Calculated properties

According to DD-r2SCAN, a H interstitial defect complexed with a H interstitial defect in m-hafnia (total magnetization (μB): 0 for q = +2, 1 for q = +1) (remark: one charge is never the lowest (negative U); the pair isn't bound at some charges; such values missed their lab check) has a vertical photoionization energy (electron release from charge +1) of 1.83 eV.
At the LAK on r2SCAN geometries level, an O atom (bonded to 4 Zn; 3.08 Å from the defect) at an O vacancy holding one H (charge +1; as H on metal; the missing O was bonded to 4 Zn; nearest metals Zn at 1.8 Å, Zn at 2.0 Å, Zn at 2.5 Å, Zn at 3.0 Å and Ga at 3.0 Å) in amorphous gallium zinc oxide with an atomic Ga:Zn ratio of 1:2 (remark: such values missed their lab check; a learned potential made the glass) shows a quadrupole coupling C_Q of ¹⁷O of -2.18 MHz.